Calculations on the surface step CH$_{3}$CHO* + O* → CH$_{2}$CHO* + OH* on the (0001) face of ruthenium with rev-vdW-DF2 (remark: not checked against measurements) yield a reaction energy (each species adsorbed separately) of 0.23 eV.